Simulation summary

Formula & Space group & System & Theory & Remark & Lattice thermal conductivity [W/(m K)] & Isotopically pure lattice thermal conductivity [W/(m K)] & Lattice thermal conductivity in 100 nm grains [W/(m K)] & Lattice thermal diffusivity [mm²/s] & Isochoric heat capacity [MJ/(m³ K)] & Heat capacity weighted anharmonic linewidth percent of frequency \\
\hline
RbGaS2 & C2/c & at 300 K & r2SCAN+rVV10 & - & 1.2 & 1.2 & 0.88 & 0.79 & 1.47 & 3.6 \\
holmium iridium germanide HoIrGe$_{2}$ & Immm, orthorhombic & calculated at 600 K & DFT (r2SCAN) & metallic, and in good metals electrons carry most of the heat; the lattice part leaves out scattering by electrons, so may be too high & 2.2 & 2.2 & 1.7 & 1.0 & 2.19 & 2.3 \\